Formula & Space group & Functional & Charge neutrality level above the VBM [eV] \\
\hline
Cd2Ge2AsP3 & C2 & an estimate of the branch point (r2SCAN) & 0.16 \\
Ga4SnO8 & C2/m & an estimate of the branch point (r2SCAN) & 3.09 \\
InGeSe & R-3m & an estimate of the branch point (r2SCAN+rVV10) & -0.07 \\
ordered Mg0.25Zn0.75Se & I-42m & an estimate of the branch point (r2SCAN) & 1.51 \\
anti-Ruddlesden–Popper Ca4As2O & - & an estimate of the branch point (r2SCAN) & 0.79 \\
InAlN2 & Pna21 & an estimate of the branch point (r2SCAN) & 2.09 \\
ordered Sn0.125Ge0.875Te & R3m & an estimate of the branch point (r2SCAN+rVV10) & -0.49 \\
sphalerite zinc monoselenide & - & an estimate of the branch point (r2SCAN) & 1.27 \\
SrZnO2 (strontium zincate) & Pnma & an estimate of the branch point (r2SCAN) & 2.43 \\
zinc-blende ZnS & F-43m & an estimate of the branch point (r2SCAN) & 1.56 \\
CdCa2As2 & Cm & an estimate of the branch point (r2SCAN) & 0.37 \\
Ga2PbO4 & Ama2 & an estimate of the branch point (r2SCAN) & 2.36 \\